We ran r²SCAN on tetragonal SnAg2MgS4 [I-4, no. 82] and found that its bulk modulus is 57 GPa.